Calculated properties

Task: estimate the ωB97X-D3(BJ) result for the transition state of the gas-phase protolysis Al(CH3)2Cl + CH3CH(CH3)OH → Al(CH3CH(CH3)O)(CH3)Cl + CH4 (singlet path).
Answer: incipient H–C bond distance 1.46 Å and Mayer bond order of the developing hydrogen–carbon bond 0.40

Task: estimate the ωB97X-D3(BJ) result for the first-order saddle point on the gas-phase protolysis pathway from W(CH3)4(NH2)2 + NH3 to W(CH3)3(NH2)3 + CH4 (via the spin-singlet route).
Answer: incipient H–C bond distance 1.36 Å and Mayer bond order of the developing hydrogen–carbon bond 0.50

Q: What does ωB97X-D3(BJ) give for the first-order saddle point on the gas-phase protolysis pathway from B(CH3)3 + HI to BI(CH3)2 + CH4 (via the spin-singlet route)?
A: The incipient H–C bond distance is 1.45 Å and the Mayer bond order of the developing hydrogen–carbon bond is 0.30.

Task: estimate the ωB97X-D3(BJ) result for the product complex of the gas-phase protolysis Rh(EtCp)(CO)2 + CH3SH → Rh(CH3S)(CO)2 + EtCpH (singlet; EtCpH: 1-ethylcyclopentadiene).
Answer: H–C distance (bond formed in the reaction) 1.10 Å and Mayer bond order (MBO) of the H–C bond created during the reaction 0.92